## Cr2Th3N6 [I4/mmm]
DFT-r2SCAN results
largest atomic moment: 1.74 μB
magnetisation: 0.00 T
size of the spin polarisation at Fermi level: 0.00 %
lead of parallel spins over the best other order: -98 meV per magnetic atom